Calculated properties

Task: estimate the PBEsol result for BaSnS2 in P21/m, No. 11.
Answer: ⟨d_NN⟩ (Ba site, 6-fold coordination) 3.111 Å

Q: What does rVV10 give for In2BaCl2Br2 in C2/m?
A: The ⟨d_NN⟩ (Ba site, 6-fold coordination) is 3.109 Å.

Task: estimate the PBEsol result for BaMg2Zn2 in C2/m, No. 12.
Answer: ⟨d_NN⟩ (Ba site, 6-fold coordination) 3.393 Å